| crystal | symmetry | functional | result |
|---|---|---|---|
| triclinic ZnCoGe₂O₆ | P1̄ | r²SCAN+U | Ge–O nearest-neighbor distance 1.72 Å; Zn–O nearest-neighbor distance 1.98 Å; Co–O nearest-neighbor distance 2.07 Å |
| monoclinic TlBiGeS₃ | P2₁/m | r²SCAN+rVV10 | E_above_hull 75 meV atom⁻¹; cohesive energy 3.40 eV per atom; ρ 6.20 g/cm^3; formation energy with SOC -0.291 eV per atom |